DFT results

Calculations on Cd$_3$MgS$_2$Se$_2$ (space group #65) (under uniaxial strain of -0.5% in the [010] direction) with DFT (r2SCAN) yield a longest Mg bond length in the first coordination shell of 2.748 angstrom and an average transverse strain of 0.143 %.